An In atom (bonded to 4 O and 1 H; to 5 O without the defect; 1.83 Å from the defect) at an O vacancy holding two H (charge 0; as two H on metals; the missing O was bonded to 4 In; nearest metals In at 2.1 Å, In at 2.2 Å, In at 2.4 Å, In at 2.6 Å and In at 3.8 Å) in amorphous phase of In-Ga-Zn-O with 3:1:1 cation stoichiometry was studied in r²SCAN (remark: such values missed their lab check, which had only other elements; a learned potential made the glass; the structure isn't a minimum in HSE06), where its quadrupole coupling C_Q of ¹¹⁵In equals 245 MHz and its field-gradient asymmetry η equals 0.06.
Within HSE, a regular Si-Si bond with added H and OH near the interface of SiO2 on Si0.75Ge0.25(001) strained to Si (Si0.75Ge0.25 side of interface 1, d = 1.6 Å) (remark: one site in one model; one charge is only metastable; a lower structure may be missing; its depth differs with its charge; this method missed its lab check) is found to have a transition level above valence band of Si0.75Ge0.25 (+2/+1) of -0.02 eV, a transition level above valence band of Si0.75Ge0.25 (+2/0) of -0.32 eV and a transition level above valence band of Si0.75Ge0.25 (+1/0) of -0.61 eV.
Within transition-state theory on HSE06-D3(BJ)//r2SCAN+rVV10, the reaction O-Zr(NMe2)3* + H2 → O-ZrH(NMe2)2* + HNMe2 (co-reactant's ligand exchange; following O-H* + Zr(NMe2)4 → O-Zr(NMe2)3* + HNMe2; the grafted Zr is bonded to one O and one OH of the surface) on α-cristobalite SiO2(101) with a single-silanol surface concentration of 4.9 × 10¹⁴ cm⁻² (A_cell = 1.63 nm²) (remark: r2SCAN+rVV10 missed its lab check on barriers; the products lie above the transition state; the starting surface has a lower form) is found to have a log10 of the rate of crossing the barrier in s⁻¹ (from the gas at 1 Torr, per free site, 100 °C) of -7.6, a log10 of the rate of crossing the barrier in s⁻¹ (from the gas at 1 Torr, per free site, 200 °C) of -5.2, a log10 of the rate of crossing the barrier in s⁻¹ (from the gas at 1 Torr, per free site, 300 °C) of -3.6 and a log10 of the rate of crossing the barrier in s⁻¹ (from the gas at 1 Torr, per free site, 400 °C) of -2.5.
Within LAK on r2SCAN geometries, an O atom (bonded to 2 Ga and 2 Zn at 1.88 to 2.13 Å) in amorphous phase of In-Ga-Zn-O with 1:3:6 cation stoichiometry (pristine, quenched model 6) (remark: such values missed their lab check; a learned potential made the glass) is found to have a quadrupole coupling C_Q of ¹⁷O of -3.76 MHz.
Within r2SCAN with semicore states, an In atom (bonded to 6 O at 2.14 to 2.29 Å) in amorphous In-Zn oxide (In:Zn = 1:1) (defect-free, quenched sample 6) (remark: such values missed their lab check, which had only other elements; a learned potential made the glass) is found to have a quadrupole coupling C_Q of ¹¹⁵In of -79 MHz.
Within r²SCAN, an O atom (bonded to 1 In and 2 Ga; 3.71 Å from the defect) at interstitial H (charge -1; as a hydroxyl; nearest metals In at 2.4 Å, Ga at 2.6 Å, In at 2.8 Å, Ga at 3.1 Å and Ga at 3.3 Å) in amorphous In-Ga oxide (In:Ga = 1:1) (remark: not checked against measurements; a learned potential made the glass; metals trap two of the electrons, and in HSE06 such forms are almost never as stable as charge +1; without the cell's charged background, about 0.2 eV higher per unit of positive charge; with the core hole its sign may differ) is found to have an initial-state O 1s binding-energy shift (relative to its element's mean in the defect-free film) of 0.13 eV and an initial-state O 1s binding-energy shift (relative to the same atom without the defect) of 0.29 eV.
An ordered monolayer of the carboxylic acid C5H10O2 (R-COOH → RCOO* + ½ H2, R = butyl) on unmodified RuAl (110) surface (2-molecule cell, 5.32 molecules/nm²) was studied in BEEF-vdW on rev-vdW-DF2 geometries (remark: this kind of calculation missed its lab check; r2SCAN+rVV10's magnetism here may be an artefact; such changes were mostly too negative), where its change in work function on coating equals -1.47 eV.
A Zn atom (bonded to 4 O; to 5 O without the defect; 2.52 Å from the defect) at interstitial H (charge -1; as a hydroxyl; nearest metals Zn at 2.0 Å, Zn at 2.3 Å, Zn at 2.5 Å, Zn at 2.5 Å and Zn at 2.8 Å) in amorphous In-Zn mixed oxide with a molar In-to-Zn ratio of 1:5 was studied in LAK on r2SCAN geometries (remark: such values missed their lab check; a learned potential made the glass; it may ionize in a larger cell; metals trap two of the electrons, and in HSE06 such forms are almost never as stable as charge +1), where its quadrupole coupling C_Q of ⁶⁷Zn equals 23.2 MHz.
An O atom (bonded to 4 In; 2.32 Å from the defect) at an O vacancy (charge +2; the missing O was bonded to 4 In; nearest metals In at 1.8 Å, In at 2.4 Å, In at 2.9 Å, In at 3.0 Å and Zn at 3.2 Å) in amorphous In-Zn oxide (In:Zn = 5:1) was studied in HSE06 on r2SCAN geometries (remark: such values missed their lab check; a learned potential made the glass), where its quadrupole coupling C_Q of ¹⁷O equals -3.44 MHz.
Within r2SCAN+rVV10, the reaction HBr(g) → HBr(surface, split or whole) on rearranged configuration of clean monoclinic ZrO2(001) after HBr adsorption at 5.6 molecules/nm² (1.07 nm² slab cell) (remark: not checked against measurements; a rebuilt layer, which a real surface needn't reach) is found to have a mean reaction energy (from zero up to this coverage) of -1.73 eV and a mean reaction energy (from 2.8 per nm² up to this coverage) of -1.27 eV.
Within BEEF-vdW on rev-vdW-DF2 geometries, an ordered monolayer of the carboxylic acid C11H5F17O2 (R-COOH → RCOO* + ½ H2, R = 1H,1H,2H,2H-perfluorodecyl) on pristine W(110) (1-molecule cell, 2.83 molecules/nm²) (remark: not checked against measurements; a carboxylate has bent over, and binds through its carbon too) is found to have a reaction energy per molecule (from the uncoated surface and the gas, negative if favourable) of -2.47 eV.
Within r²SCAN, GaN (wurtzite), Zn content 8.33% and Ti content 8.33% of cation sites ((0001) layer under equibiaxial strain of +2%, one Ga40Zn4Ti4N48 special quasi-random cell, domain-wall-free polarity inversion through the h-BN-like layered structure) (remark: not checked against measurements) is found to have a switching barrier of 374.3 meV per formula unit, an energy of the reversed state relative to the start, with the dopants left in place of 1.2 meV per formula unit and a spontaneous polarization (half the charge switched along c) of 123.8 μC/cm².
A complex of an As-on-Ga antisite and a Te dopant on an As site (AsGa–TeAs) in zinc blende gallium arsenide (charge 0, spin 1/2, about C3v symmetry, nucleus: As with 3 Ga at 2.44 to 2.45 Å and 1 As at 2.51 Å, 2.51 Å from the atom with the most spin, mean of 3 alike) was studied in r2SCAN on HSE06 geometries (remark: the isotropic part lacks core polarization; in a test radical the isotropic part was over 25% off the all-electron value), where its isotropic ⁷⁵As hyperfine coupling a equals 126 MHz and its axial ⁷⁵As hyperfine coupling b (A∥ = a + 2b) equals 32.3 MHz.
a lone Fe atom adsorbed on H-covered Si(100)-2×1 (two H per dimer, one on each Si atom) was studied in HSE06+D3(BJ)//r2SCAN+rVV10 (remark: the same calculation in r2SCAN+rVV10 missed its lab check on metal adatoms; the adatom is metastable, as it's lower once it enters or rearranges the surface; it lies within the top layers, so is no ordinary adatom), where its adsorption energy from the free atom (negative if bound) equals -1.476 eV.
TS2 of Si–Si bond oxidation by HO2⁻(aq), Si(OH)3–SiH2SiH3 silicon model cluster (3 further explicit waters, etchant at 1 mol/L, multistep oxidation; at this point: Si-O forms, Si-Si breaks, O-O breaks and H transfer) was studied in B3LYP-D4/C-PCM, where its Si-Si distance (bond to the leaving group) equals 2.461 Å and its magnitude of the imaginary frequency equals 432 cm-1.
Within HSE06 on r2SCAN+rVV10 geometries, a perovskite (CaTiO3)_8 cell with 1 O missing and Er occupying 2 of the Ti positions (most favorable arrangement found, P1 symmetry, no external stress) (remark: not checked against measurements; 4f levels left out) is found to have a computed band gap of 4.78 eV.
Within harmonic transition-state theory on RPBE//rev-vdW-DF2, the reaction Ni(EtCp)2* → Ni(cyclo[C(CHCH3)CHCHCHCH])(EtCp)* + H* on Al/Ni-terminated NiAl(110) precovered with 7.3 CH3 per nm² (slab cell with a surface area of 1.64 nm²) (remark: may be too fast, as any rise to the separated fragments isn't counted; the reactant is unbound in this method, so this means little) is found to have a log10 of the forward rate constant in s⁻¹ (200 °C) of -5.5, a log10 of the forward rate constant in s⁻¹ (300 °C) of -2.3 and a log10 of the forward rate constant in s⁻¹ (400 °C) of -0.1.
A complex of a Ga dopant on a Mg site and a N dopant on an O site (GaMg–NO) in magnesium oxide (Fm-3m) (most stable configuration of each charge state) was studied in DD-r2SCAN (remark: the pair may not be bound; not checked against measurements), where its relaxation volume (charge +2, Fermi level at the valence band top) equals 5.5 Å³ and its relaxation volume (charge +2, Fermi level at the conduction band bottom) equals 26.2 Å³.
the aqueous cleavage of the Si-O bond of Si(OH)3-OB(OH)2 (a cluster model of borosilicate glass) by HO2⁻ (keeping its O-O bond) (3 extra explicit H2O, [etchant] = 1 M, associative pathway) was studied in ωB97M-V/C-PCM//B3LYP-D4 (remark: this method missed its lab check; the change with temperature is unreliable), where its log10 of the Eyring rate per bond in s⁻¹ (80 °C, 1 mol/L of etchant) equals 5.8.
W on Hf's site next to interstitial H in HfZrO4 (Pc) (polar orthorhombic phase, Hf and Zr in alternate (001) planes, charge 0, spin 1/2, about C1 symmetry, nucleus: Zr with 7 O at 2.04 to 2.26 Å, 3.49 Å from the atom with the most spin) was studied in PBEsol on HSE06 geometries, where its net spin on the atom (in its Voronoi cell) equals 0.006 electrons.
Within HSE06 at r2SCAN's lattice, a complex of a Be dopant on an In site and an O dopant on a P site (BeIn–OP) in zinc blende indium phosphide (F-43m) (charge +2, Cs symmetry, local vibrational mode: the 3rd highest of 8 found about its light atoms, an asymmetric P-Be-P stretch) is found to have a harmonic wavenumber (64-site cell, one k-point) of 579 cm-1.
Within r2SCAN+rVV10, HfO2:Sr,Mo (6.25 and 6.25 cat%, respectively) in the monoclinic P21/c phase (fully relaxed Hf28Sr2Mo2O64 supercell, one special quasi-random structure) is found to have a monoclinic angle of 98.9 degrees and a volume per cation site of 34.68 Å³.
Within PBE0-D3(BJ)//ωB97X-D3(BJ), the gas-phase reaction WO2Cl2 + CH3CH(CH3)OH → WO2(CH3CH(CH3)O)Cl + HCl (remark: the same calculation in ωB97M-V missed its lab check on transition metals' reaction enthalpies) is found to have a reaction enthalpy at 298 K of -7.4 kJ/mol.
Within PBEsol ΔSCF on r2SCAN+rVV10 geometries, a surface O atom (bonded to H and Ga, and to Ga of the adsorbate; 0.3 Å below the adsorbate-free surface's top heavy atom) beside the adsorbed product of the step O-GaEt2* + O3 → O-GaEt(CH2CH2-OOOH)* (earlier: GaEt3 binds at O-H and loses Et as C2H6) on hydroxylated β-Ga2O3(010), with 5.8 terminal OH and 5.8 bridging OH per nm² (coverage 0.73 per nm²) (remark: its lab check passed, but had no case like this; the product may have lower forms) is found to have a core-level O 1s binding energy (from the vacuum level of the adsorbate-free surface, calibrated to one measured line) of 537.36 eV and a core-level O 1s binding-energy shift (relative to the substrate's own line) of 1.59 eV.
atomic Cl adsorbed on Ru/Si-terminated CsCl-type RuSi(110) precovered with 7.2 Cl per nm² (0.97 nm² cell) was studied in rev-vdW-DF2, where its shortest bond from adsorbate Cl to surface Si equals 2.23 Å and its shortest bond from adsorbate Cl to surface Ru equals 2.65 Å.
Within harmonic transition-state theory on optB88-vdW//rev-vdW-DF2, the reaction Ir(CH2CHCHCH2)(Cp)* → Ir(CH2CHCCH2)(Cp)* + H* on Ir(111) precovered with 5.6 NH per nm² (1.61 nm² cell) (remark: the same calculation in rev-vdW-DF2 missed its lab check on clean surfaces' barriers; the layer rearranges into a lower form than its reference; the layer has a lower arrangement that the search missed; counts from the reactant's rearranged layer; the top may be too high, as its layer is in a higher form than the reactant's; the search may have missed a lower arrangement of the layer; may be too fast, as any rise to the separated fragments isn't counted) is found to have a log10 of the forward rate constant in s⁻¹ (200 °C) of 0.9, a log10 of the forward rate constant in s⁻¹ (300 °C) of 2.9 and a log10 of the forward rate constant in s⁻¹ (400 °C) of 4.3.
Within r2SCAN+rVV10//rev-vdW-DF2, the reaction AlH3(N(CH3)3)* → AlH3* + N(CH3)3* on Al-terminated γ-TiAl(110) precovered with 3.7 CH3CH(CH3)O per nm² (slab cell with a surface area of 1.37 nm²) (remark: the same calculation in rev-vdW-DF2 missed its lab check on clean surfaces' barriers; the layer rearranges into a higher form than its reference, and a lower one may exist; the search may have missed a lower arrangement of the layer; the barrier may be far too high, as the top wasn't joined to the reactant; no saddle, as the path falls straight to the products; the slab's lower magnetic state isn't used) is found to have an energy of the proposed path's top relative to the gas-phase reactant of 0.11 eV.
gaseous NiH(dmamp) (name: (1-dimethylamino-2-methyl-2-propoxo)hydridonickel) was studied in binary-encounter-Bethe (BEB) theory on Hartree-Fock orbitals with an ωB97M-V threshold (remark: not checked against measurements; its ionization threshold is unsure), where its total electron-impact ionization cross section at 10 eV equals 0.151 Å², its total electron-impact ionization cross section at 12 eV equals 0.642 Å², its total electron-impact ionization cross section at 15 eV equals 2.13 Å², its total electron-impact ionization cross section at 20 eV equals 6.13 Å², its total electron-impact ionization cross section at 30 eV equals 12.6 Å² and its total electron-impact ionization cross section at 50 eV equals 18.8 Å².
Within optB88-vdW//rev-vdW-DF2, the reaction SiHI* → SiI* + H* on Mo/Si-terminated tetragonal MoSi2(110) (remark: not checked against measurements) is found to have a reaction energy (each species adsorbed separately) of -0.13 eV.
Within r2SCAN molecular dynamics, the recoil ejection of HfBr2 from the surface of bromine-modified monoclinic HfO2(-111) (formerly bare, O substituted by 2 Br, 5.3 per nm²) (HfBr2 kicked collectively along the outward normal, 3 Hf–Br + 1 Hf–O bonds to the surface, Hf depth 2.07 Å below the top atom, cell area 1.31 nm², 0 K) (remark: not checked against measurements; it probably comes clear as an ion, and the cost of making it neutral is counted; may be off, as the trajectory didn't conserve energy well; the threshold for a recoil of one of its atoms alone could be quite different) is found to have a threshold recoil energy (at which the Hf leaves as HfBr3O) of 11.9 eV.
Within RPBE on r2SCAN geometries, Fe_i migration in tantalum disilicide (P6222) (remark: not checked against measurements) is found to have a migration barrier (along [001]) of 2.54 eV, a migration barrier (in all three dimensions) of 2.62 eV and a solution energy at the highest saddle (against bulk Fe) of 4.04 eV.
Within r²SCAN, interstitial H atom in the vicinity of the a-ZrO2/a-Al2O3 interface (on the a-ZrO2 side, 4.2 Å from interface 2, bonds: 1 O at charge +1, 2 Zr at charge -2) (remark: one site in one model; shallow levels aren't counted) is found to have a stable charge with the Fermi level at the VBM of amorphous ZrO2 of 1 e and a stable charge with the Fermi level at the CBM of amorphous ZrO2 of -1 e.